Computed values

[DD-r2SCAN] AlAs (aluminium arsenide), pair made of an Al vacancy and Ge incorporated on the Al sublattice (V(Al)–Ge(Al)), lowest-energy structure on the migration pathway (remark: not checked against measurements): defect relaxation volume in charge state -2 at EF = E_VBM = -10.6 Å³, relaxation volume (charge state -2, electron reservoir at the CBM) = -4.8 Å³
[DFT-HSE06] rutile germanium(IV) oxide, pair made of Al incorporated on the Ge sublattice and Al incorporated on the Ge sublattice (Al(Ge)–Al(Ge)), energetically preferred configuration in each charge state (remark: the pair may not be bound; not checked against measurements): defect relaxation volume in charge state -2 at EF = E_VBM = 0.6 Å³, relaxation volume (charge state -2, electron reservoir at the CBM) = -16.3 Å³, dE_f/dε_∥ ((001) biaxial strain, tension positive, charge state -2, EF = E_VBM) = -28 meV/%, strain coefficient of the formation energy for uniaxial stress along [100], tension positive, charge state q = -2, EF = VBM = -8 meV/%
[DFT-r2SCAN] Sc-Al compound ScAl (Pm-3m), B bound to the Sc vacancy, B coordinated by 4 Al and 3 Sc (remark: rough, from a coarse k-mesh): defect relaxation volume = -6.7 Å³
[DFT-HSE06] 4H-carborundum, pair made of Ga incorporated on the Si sublattice and Be incorporated on the Si sublattice (Ga(Si)–Be(Si)), energetically preferred configuration in each charge state (remark: the spin is unsure; not checked against measurements): defect relaxation volume in charge state -1 at EF = E_VBM = 3.7 Å³, relaxation volume (charge state -1, electron reservoir at the CBM) = 3.4 Å³, dE_f/dε_∥ ((001) biaxial strain, tension positive, charge state -1, EF = E_VBM) = -6 meV/%, strain derivative of the defect formation energy for uniaxial stress along [100] (tensile strain positive), charge state -1, EF at the VBM, minimum over defect orientations = -56 meV/%, formation energy change per unit tensile strain under [100] uniaxial stress, highest value over orientations, q = -1, EF at the valence band maximum = 86 meV/%
[DFT-r2SCAN] AlN (aluminium nitride), pair made of Zn incorporated on the Al sublattice and Be incorporated on the Al sublattice (Zn(Al)–Be(Al)), energetically preferred configuration in each charge state (remark: the spin is unsure; not checked against measurements): Ω_rel at q = 0 = 1.1 Å³, rate of change of formation energy with (001) in-plane biaxial tensile strain at charge 0 = -57 meV/%, rate of change of the formation energy with uniaxial-stress tensile strain along [100], q = 0, lowest value over orientations = -21 meV/%, highest slope of formation energy vs. tensile strain among defect orientations, uniaxial stress along [100], charge 0 = -19 meV/%
[DFT-r2SCAN] diamond (carbon), pair made of a substitutional Sn dopant and a substitutional Mg dopant (Sn(C)–Mg(C)), energetically preferred configuration in each charge state: Ω_rel at q = 0 = 23.0 Å³, rate of change of formation energy with (001) in-plane biaxial tensile strain at charge 0 = -1153 meV/%, rate of change of the formation energy with uniaxial-stress tensile strain along [110], q = 0, lowest value over orientations = -732 meV/%, highest slope of formation energy vs. tensile strain among defect orientations, uniaxial stress along [110], charge 0 = -406 meV/%
[DFT-HSE06] GaAs (gallium monoarsenide), pair made of an interstitial H atom and a Ga vacancy (H(i)–V(Ga)), energetically preferred configuration in each charge state (remark: the spin is unsure): Ω_rel at q = 0 = -4.9 Å³, rate of change of formation energy with (001) in-plane biaxial tensile strain at charge 0 = 25 meV/%, rate of change of the formation energy with uniaxial-stress tensile strain along [110], q = 0, lowest value over orientations = -5 meV/%, highest slope of formation energy vs. tensile strain among defect orientations, uniaxial stress along [110], charge 0 = 30 meV/%
[HSEsol] corundum (aluminum(III) oxide), pair made of Zr incorporated on the Al sublattice and Mg incorporated on the Al sublattice (Zr(Al)–Mg(Al)), energetically preferred configuration in each charge state (remark: not checked against measurements): defect relaxation volume in charge state +1 at EF = E_VBM = 14.9 Å³, relaxation volume (charge state +1, electron reservoir at the CBM) = 22.9 Å³
[DFT-HSE06] GaP (gallium monophosphide), pair made of a Ga vacancy and N incorporated on the P sublattice (V(Ga)–N(P)), energetically preferred configuration in each charge state (remark: not checked against measurements): defect relaxation volume in charge state -2 at EF = E_VBM = -23.3 Å³, relaxation volume (charge state -2, electron reservoir at the CBM) = -17.0 Å³, lower bound over defect orientations of the formation energy change per unit tensile biaxial strain in the (001) plane, charge -2, Fermi level at VBM = 121 meV/%, largest (most positive) strain derivative of the formation energy among defect orientations, (001) biaxial tension, charge state -2, Fermi level at the valence band maximum = 158 meV/%, strain derivative of the defect formation energy for uniaxial stress along [110] (tensile strain positive), charge state -2, EF at the VBM, minimum over defect orientations = 31 meV/%, formation energy change per unit tensile strain under [110] uniaxial stress, highest value over orientations, q = -2, EF at the valence band maximum = 123 meV/%
[DFT-HSE06] rhombohedral perovskite lanthanum aluminium oxide, Co incorporated on the Al sublattice (Co(Al)), energetically preferred configuration in each charge state (remark: rough, as the host's stress is far from linear; not checked against measurements): defect relaxation volume in charge state -1 at EF = E_VBM = 9.2 Å³, relaxation volume (charge state -1, electron reservoir at the CBM) = 10.7 Å³
[DFT-HSE06] GaSb (gallium(III) antimonide), pair made of a Sb vacancy and a Ga-on-Sb antisite (V(Sb)–Ga(Sb)), energetically preferred configuration in each charge state (remark: not checked against measurements): defect relaxation volume in charge state -1 at EF = E_VBM = -21.5 Å³, relaxation volume (charge state -1, electron reservoir at the CBM) = -46.1 Å³, lower bound over defect orientations of the formation energy change per unit tensile biaxial strain in the (001) plane, charge -1, Fermi level at VBM = 44 meV/%, largest (most positive) strain derivative of the formation energy among defect orientations, (001) biaxial tension, charge state -1, Fermi level at the valence band maximum = 138 meV/%, strain derivative of the defect formation energy for uniaxial stress along [110] (tensile strain positive), charge state -1, EF at the VBM, minimum over defect orientations = 5 meV/%, formation energy change per unit tensile strain under [110] uniaxial stress, highest value over orientations, q = -1, EF at the valence band maximum = 129 meV/%
[DD-r2SCAN] monoclinic ZrO2 (P21/c), Cl on O's site next to Ga on Zr's site, in its lowest form at each charge (remark: not checked against measurements): Ω_rel at q = 0 = 6.4 Å³, rate of change of formation energy with (001) in-plane biaxial tensile strain at charge 0 = -29 meV/%, dE_f/dε (uniaxial stress ∥ [100], tensile ε > 0, q = 0) = -29 meV/%
[DFT-r2SCAN] IrSi (Pnma), interstitial He, most stable site, He next to 4 Si and 5 Ir (remark: rough, from a coarse k-mesh): defect relaxation volume = 4.8 Å³
[DFT-HSE06] Si (elemental silicon), pair made of a substitutional Te dopant and a substitutional S dopant (Te(Si)–S(Si)), energetically preferred configuration in each charge state: defect relaxation volume in charge state +1 at EF = E_VBM = 11.8 Å³, relaxation volume (charge state +1, electron reservoir at the CBM) = 8.9 Å³, dE_f/dε_∥ ((001) biaxial strain, tension positive, charge state +1, EF = E_VBM) = -91 meV/%, strain derivative of the defect formation energy for uniaxial stress along [110] (tensile strain positive), charge state +1, EF at the VBM, minimum over defect orientations = -75 meV/%, formation energy change per unit tensile strain under [110] uniaxial stress, highest value over orientations, q = +1, EF at the valence band maximum = -9 meV/%
[DD-r2SCAN] beta-gallium sesquioxide, pair made of interstitial O and Hf incorporated on the Ga sublattice (O(i)–Hf(Ga)), energetically preferred configuration in each charge state (remark: not checked against measurements): defect relaxation volume in charge state +1 at EF = E_VBM = 14.7 Å³, relaxation volume (charge state +1, electron reservoir at the CBM) = 21.8 Å³, dE_f/dε_∥ ((001) biaxial strain, tension positive, charge state +1, EF = E_VBM) = -222 meV/%, strain coefficient of the formation energy for uniaxial stress along [100], tension positive, charge state q = +1, EF = VBM = -28 meV/%
[DD-r2SCAN] cubic Sc2O3 (Ia-3), Al on Sc's site next to Zr on Sc's site, in its lowest form at each charge (remark: not checked against measurements): Ω_rel at q = 0 = -5.3 Å³
[DFT-r2SCAN] wurtzite GaN (P63mc), Ca on Ga's site next to interstitial Li, in its lowest form at each charge (remark: not checked against measurements): Ω_rel at q = 0 = 15.9 Å³, rate of change of formation energy with (001) in-plane biaxial tensile strain at charge 0 = -342 meV/%, rate of change of the formation energy with uniaxial-stress tensile strain along [100], q = 0, lowest value over orientations = -119 meV/%, highest slope of formation energy vs. tensile strain among defect orientations, uniaxial stress along [100], charge 0 = -109 meV/%
[DFT-HSE06] cubic diindium trioxide, pair made of Mo incorporated on the In sublattice and Mg incorporated on the In sublattice (Mo(In)–Mg(In)), energetically preferred configuration in each charge state (remark: not checked against measurements): defect relaxation volume in charge state +1 at EF = E_VBM = -7.9 Å³, relaxation volume (charge state +1, electron reservoir at the CBM) = -1.9 Å³
[DFT-HSE06] zircon-type ZrSiO4, pair made of an interstitial H atom and Al incorporated on the Si sublattice (H(i)–Al(Si)), energetically preferred configuration in each charge state (remark: not checked against measurements): Ω_rel at q = 0 = 5.6 Å³, rate of change of formation energy with (001) in-plane biaxial tensile strain at charge 0 = -56 meV/%, rate of change of the formation energy with uniaxial-stress tensile strain along [100], q = 0, lowest value over orientations = -58 meV/%, highest slope of formation energy vs. tensile strain among defect orientations, uniaxial stress along [100], charge 0 = 4 meV/%
[DFT-HSE06] Si2N2O (disilicon dinitride oxide) (Cmc21), Si vacancy (V(Si)), energetically preferred configuration in each charge state (remark: a doubtful state; not checked against measurements): defect relaxation volume in charge state +1 at EF = E_VBM = -10.7 Å³, relaxation volume (charge state +1, electron reservoir at the CBM) = -1.5 Å³
[DFT-r2SCAN] α-quartz silicon(IV) oxide, pair made of Ga incorporated on the Si sublattice and Al incorporated on the Si sublattice (Ga(Si)–Al(Si)), energetically preferred configuration in each charge state (remark: the pair may not be bound; not checked against measurements): defect relaxation volume in charge state -2 at EF = E_VBM = 15.5 Å³, relaxation volume (charge state -2, electron reservoir at the CBM) = -14.4 Å³, dE_f/dε_∥ ((001) biaxial strain, tension positive, charge state -2, EF = E_VBM) = -81 meV/%, strain derivative of the defect formation energy for uniaxial stress along [100] (tensile strain positive), charge state -2, EF at the VBM, minimum over defect orientations = -47 meV/%, formation energy change per unit tensile strain under [100] uniaxial stress, highest value over orientations, q = -2, EF at the valence band maximum = -24 meV/%
[DFT-HSE06] rutile tin(IV) oxide, pair made of Zn incorporated on the Sn sublattice and N incorporated on the O sublattice (Zn(Sn)–N(O)), energetically preferred configuration in each charge state (remark: not checked against measurements): defect relaxation volume in charge state +2 at EF = E_VBM = 6.4 Å³, relaxation volume (charge state +2, electron reservoir at the CBM) = 24.0 Å³
[DFT-HSE06] cubic yttrium sesquioxide (Ia-3), pair made of Al incorporated on the Y sublattice and Al incorporated on the Y sublattice (Al(Y)–Al(Y)), energetically preferred configuration in each charge state (remark: not checked against measurements): Ω_rel at q = 0 = -25.3 Å³, (dE_f/dε_∥)_min over orientations, (001) biaxial strain, tension positive, q = 0 = 180 meV/%, maximum dE_f/dε over defect orientations for biaxial tensile strain in the (001) plane, charge state 0 = 337 meV/%, rate of change of the formation energy with uniaxial-stress tensile strain along [110], q = 0, lowest value over orientations = 33 meV/%, highest slope of formation energy vs. tensile strain among defect orientations, uniaxial stress along [110], charge 0 = 192 meV/%
[DFT-PBEsol] Au (gold), Mg–vacancy pair (V(Au)–Mg(Au)), lowest-energy structure on the migration pathway (remark: a rival form or path lies close; this method missed its lab check): defect relaxation volume = -7.4 Å³